Computed values

According to TM, Sc2Cu2In (space group P4/mbm, no. 127) (remark: doubtful: the cell isn't fully relaxed) has a density of states within about 0.2 eV of the Fermi level of 0.673 states/eV per atom. At the rev-vdW-DF2+U level, Gd2BiO2 (space group I4/mmm) (+2% biaxial strain in the (001) plane) shows a density of states within about 0.2 eV of the Fermi level of 0.134 states/eV per atom, a spin polarisation near the Fermi level of -0.98 % and a largest spin moment on one atom of 6.851 μB.